First-principles data

When orthorhombic MnS3Sr2 (space group Pnma) is calculated with r²SCAN+rVV10, the incompressibility is 54 GPa.
When monoclinic CFe2Si2Y2 (space group C2/m) is calculated with r²SCAN, with independent particles, the optical constant k of the film at 248 nm is 1.93 and the film refractive index at 248 nm is 2.21.
When a (100)-oriented monoclinic CoNiS4 surface (space group P21/c) is calculated with r²SCAN, the surface energy is 0.56 J m⁻².
When a (101)-oriented tetragonal Cu3Ti2 surface (space group P4/nmm) is calculated with r²SCAN+rVV10, the workfunction is 3.85 eV.
We ran HSE on orthorhombic Al2O5Sr2 (space group Ima2) and found that its high-frequency dielectric constant is 3.19, its lowest optical phonon frequency at Γ is 113 cm^-1 and its max. Gamma-point phonon frequency (incl. LO/TO splitting) is 894 cm^-1.
We ran HSE on monoclinic AsInTe3 (space group P21/c) and found that its theoretical E_gap is 1.28 eV.
We ran r²SCAN on a (061)-oriented orthorhombic B2BeMn2 surface (space group Cmmm) and found that its surface energy is 2.41 J m⁻².
When monoclinic ordered ZnSiSb0.5P1.5 (space group C2) is calculated with AMSET without the carriers' screening of phonons (r²SCAN's bands fitted to HSE06's, with spin-orbit coupling), the AMSET-calculated mobility at 600 K for a hole concentration of 10¹⁹ cm⁻³ is 71 cm² V⁻¹ s⁻¹.
When perovskite GaLuO3 (space group Pnma) is calculated with HSE, the total magnetic moment per atom is 0.00 μ_B/atom.
When tetragonal Cu8Mn (space group I4/mmm) is calculated with r²SCAN, the energy width of the hyperbolic regime is 0.00 eV, the metric chroma (C*) is 4, the CIELAB lightness is 84, the a* (redness/greenness) is 0.00, the b* color value (+ yellow, − blue) is 4 and the smallest eigenvalue of the plasma frequency tensor is 5.46 eV.
We ran linear response in r²SCAN on rock-salt titanium mononitride and found that its EPC constant λ is 0.75.
When monoclinic Nb2Pd8Pt (space group C2/m) is calculated with G0W0@r²SCAN, the inelastic lifetime τ of 2 eV electrons in the G0W0 approximation is 5.2 fs, the electron IMFP at 2 eV (G0W0) is 1.4 nm, the electron IMFP at 5 eV (G0W0) is 1.5 nm, the inelastic lifetime τ of 2 eV holes in the G0W0 approximation is 4.8 fs and the inelastic mean free path (IMFP) of 2 eV holes from G₀W₀ is 0.9 nm.